compound, space group, functional, hyperbolic window width [eV], mean interband ε″ (800–2500 nm)
MgAu7Ga2Bi2, C2/m, DFT (r2SCAN), 0.00, 67
Ca4HfNb3N8, R-3m, DFT (r2SCAN), 0.15, 3.7
La3RhPt2In3, P-62m, DFT (r2SCAN), 0.00, 30
La2Pd4Sn3Sb, P-4m2, DFT (r2SCAN), 0.00, 29
TiTaWRh, P4mm, DFT (r2SCAN), 0.00, 54
Ba2Pd3PtSn4, P-4m2, DFT (r2SCAN), 0.00, 37
Y3Cu2Au, P-3m1, DFT (r2SCAN), 0.00, 30
CaNi3Zn2, P6/mmm, DFT (r2SCAN), 0.00, 35
MnNi3Ge2, P63/mmc, DFT (r2SCAN), 0.00, 32
Ba2Au4SnGe3, P-4m2, DFT (r2SCAN), 0.00, 27
Pt3ZnSi5, C2/c, DFT (r2SCAN), 0.00, 27
SrPdIn4, Cmcm, DFT (r2SCAN), 0.00, 46